Simulation summary

Q: What does RPBE//rev-vdW-DF2 give for the reaction Ru(dmpd)2* → Ru(CH3C(CH)CHC(CH2)CH3)(dmpd)* + H* on Ru(0001) (dmpd: 2,4-dimethylpentadienyl) (remark: this method puts whole depositions too far uphill)?
A: The reaction energy at infinite separation of the adsorbed species is -1.77 eV.

Q: What does RPBE//rev-vdW-DF2 give for the reaction CH2CHC(O)CHCHCCH* + O* → CHCHC(O)CHCHCCH* + OH* on the Mo(110) surface (remark: not checked against measurements)?
A: The reaction energy at infinite separation of the adsorbed species is 0.53 eV.